Q: What does G₀W₀@r²SCAN + r²SCAN relaxation energies give for Pd at the Sc position in monoclinic scandium aluminum nitride ScAl7N8 (Cm) (ordered alloy) (remark: less sure for a partly filled d or f shell; an unsure finite-size correction; the host's gap may be too narrow; not converged with the cell's size; not checked against measurements)?
A: The transition level above valence band (-2/-3) is 4.74 eV.

Task: estimate the PBEsol on HSE06 geometries result for Sc on Si's site next to vanadium (V, which isn't a vacancy) on Si's site in 4H-SiC (P63mc) (4H polytype, charge -1, spin 1/2, on the quasi-cubic site of Si and the quasi-cubic site of Si, about C1 symmetry, nucleus: C with 2 Si at 1.82 to 1.83 Å, 1 V at 1.88 Å and 1 Sc at 2.12 Å, 1.88 Å from the atom with the most spin).
Answer: isotropic ¹³C hyperfine coupling a -19.0 MHz, axial ¹³C hyperfine coupling b (A∥ = a + 2b) -3.55 MHz and net spin on the atom (in its Voronoi cell) -0.017 electrons

Q: What does r²SCAN molecular dynamics give for the recoil ejection of Hf from the surface of Cl-modified a-HfO2 (O → 2 Cl, 0.8 per nm²), initially bare (kick along the outward normal to the Hf atom, which has 5 Hf-O and 1 Hf-Cl bonds to the surface and lies 1.50 Å below the highest atom, 1.19 nm² cell at 0 K, one trajectory after a recoil of 18.69 eV, the departing fragment being the kicked atoms with any ligands that hung on them, less any that have broken away) (remark: a learned potential made the glass)?
A: The force pulling the departing fragment back (at 113.92 fs) is 1.15 eV/Å, the force pulling the departing fragment back (at 150.38 fs) is -1.27 eV/Å, the force pulling the departing fragment back (at 183.37 fs) is 2.04 eV/Å, the force pulling the departing fragment back (at 226.39 fs) is 3.83 eV/Å and the force pulling the departing fragment back (at 286.26 fs) is 0.02 eV/Å.

Task: estimate the rev-vdW-DF2 result for an ordered monolayer of the thiol C6H6S (R-SH → RS* + ½ H2, R = phenyl) on (110) face of bare tungsten (remark: not checked against measurements; a small difference, which magnifies errors; at one density or more, a ring has leant over, and binds through its carbons).
Answer: reaction energy per added molecule (on going from 3.54 to 4.04 per nm², negative if favourable) -2.6 eV and reaction energy per added molecule (on going from 4.04 to 4.72 per nm², negative if favourable) -2.3 eV

Q: What does binary-encounter-Bethe (BEB) theory on G0W0 levels//ωB97X-D3(BJ) give for gaseous Ni(PF3)4 (name: tetrakis(trifluorophosphine)nickel) (remark: not checked against measurements)?
A: The total electron-impact ionization cross section at 10 eV is 0.0854 Å², the total electron-impact ionization cross section at 12 eV is 0.502 Å², the total electron-impact ionization cross section at 15 eV is 1.30 Å², the total electron-impact ionization cross section at 20 eV is 4.14 Å², the total electron-impact ionization cross section at 30 eV is 12.0 Å² and the total electron-impact ionization cross section at 50 eV is 20.9 Å².

Q: What does HISS give for Zn at the Ti position in rutile TiO2 (P4_2/mnm) (overall spin moment 1 μB when the defect charge is -1, 0 μB when it is -2) (remark: one charge is never the lowest (negative U); depends on the cell's size; such values missed their lab check)?
A: The effective phonon energy (charge -1, along the -1/-2 configuration coordinate) is 36 meV, the relaxation energy (charge -2, from the geometry of charge -1) is 1.67 eV, the Huang Rhys factor (charge -2, from the geometry of charge -1) is 39, the effective phonon energy (charge -2, along the -1/-2 configuration coordinate) is 39 meV and the emission width at 0 K (electron capture at charge -1) is 0.60 eV.

Q: What does PBEsol give for Al diffusion along the Σ7 (321)[-111] symmetric tilt grain boundary in bcc Mo (remark: the same calculation in r2SCAN missed its lab check)?
A: The segregation energy from its most stable site in bulk Mo (negative if bound) is -0.34 eV.

Q: What does r2SCAN give for the 16 O atoms (those within 4 Å of the defect) at an O vacancy holding one H (charge -1; as H on metal; the missing O was bonded to 1 In, 1 Ga and 1 Zn; nearest metals Ga at 1.6 Å, In at 1.9 Å, Zn at 1.9 Å, Ga at 3.2 Å and In at 3.5 Å) in amorphous InGaZnO4 generated with a cooling rate of 3 K/ps (remark: not checked against measurements; a learned potential made the glass; metals trap two of the electrons, and in HSE06 such forms are almost never as stable as charge +1; includes a lasting rearrangement of the glass; without the cell's charged background, about 0.2 eV higher per unit of positive charge)?
A: The mean initial-state O 1s binding-energy shift (relative to the same atoms without the defect) is -0.09 eV.

Task: estimate the HSE06-D3(BJ)//r²SCAN+rVV10 result for the reaction SiH4(g) → SiH3* + H* (dissociative adsorption; SiH3 goes to the Ga atom and H to the Sb atom) at two bonded surface atoms (bare Ga and bare Sb) on clean (110)-oriented GaSb surface (periodic surface cell, 1.58 nm²) (remark: not checked against measurements).
Answer: adsorption energy before reaction (negative if bound) -0.45 eV, reaction energy (from the separated reactants to the product) 0.05 eV and reaction energy (from the separated reactants to the product, at the best site found) -0.67 eV

Task: estimate the r²SCAN+rVV10//rev-vdW-DF2 result for the reaction Cu(cod)* → Cu* + cod* on Al/Cu-terminated θ-CuAl2(101) (cod: 1,5-cyclooctadiene) (remark: the same calculation in rev-vdW-DF2 missed its lab check; the saddle has no imaginary mode on a rigid slab; an earlier saddle may be higher).
Answer: activation barrier from the adsorbed reactant 0.15 eV

Q: What does ωB97M-V/SMD//B3LYP-D4 with no outer waters give for the aqueous conversion of [Ti(H3SiO4)2(OH)3(H2O)]⁻ (octahedral, singlet, ligand bound by 2 O, protonated at O ×6) to [TiO(H3SiO4)2(OH)]⁻ (tetrahedral, singlet, ligand bound by 2 O, protonated at O ×6) (balanced by liquid water; ligand, in any protonation state: silicate) (remark: not checked against measurements)?
A: The standard Gibbs energy change at 25 °C is -19.1 kJ/mol.

Task: estimate the PBEsol ΔSCF on r²SCAN+rVV10 geometries result for a C atom (bonded to 3 H and C; one of 8 alike) of intact adsorbed Ti(OiPr)4 on amorphous Al2O3 surface at a coverage of 7.2 OH per nm² (at a coverage of 0.45/nm²) (remark: its lab check passed, but had no case like this; one small patch, and a learned potential made the glass; the surface is metastable, as it has a lower form; a bond of the surface opens).
Answer: core-level C 1s binding energy (from the vacuum level of the adsorbate-free surface, calibrated to one measured line) 290.08 eV